First-principles data

Al6WO12 in R-3; r2SCAN+D3(BJ)-ATM (remark: doubtful); electron effective mass: 6.52 electron masses
In3Ga2As2Sb3 in R3m, No. 160; GGA-PBEsol; volume: 30 Å³ per atom